Calculations on (cyclopentadienyl)trimethoxohafnium adsorbed on a full inhibitor layer of bis(dimethylamino)dimethylsilane (bound by SiMe2(NMe2)2 + H* → SiC4H12N* + C2H7N; 2.1 per nm²), less one molecule per cell, on amorphous SiO2 with 4.1 OH per 100 Å² of surface (1.45 nm² supercell) with r²SCAN+rVV10 (remark: one patch of a glass that a learned potential made; the reference layer relaxed to a lower form; the slab has a lower form) yield a shortest distance from the molecule's H to the surface's O of 2.46 Å, a height of the precursor's Hf above the undisturbed layer's top heavy atom of -0.1 Å and a net Bader charge of the adsorbed molecule of 0.01 e.